Simulation summary

At the r²SCAN level, hexagonal BaCaO2 (P6_3mc) shows a density of 4.33 g/cm³ and a cohesive energy of 5.26 eV/atom.
At the r2SCAN+rVV10 level, tetragonal K2ZrBr2Cl4 (P4/mnc) shows a density of 3.03 g/cm³, an energy above competing phases of 1 meV/atom and a cohesive energy of 3.93 eV/atom.
According to r2SCAN+rVV10, tetragonal BaZr2SeS3 (I4/mmm) has a density of 4.81 g/cm³, a cohesive energy of 5.76 eV/atom and a states at Fermi level of 0.19 per eV per atom.
At the r2SCAN+rVV10 level, tetragonal ZnInAlSe4 (I-4) shows a density of 4.93 g/cm³ and an energy above competing phases of 2 meV/atom.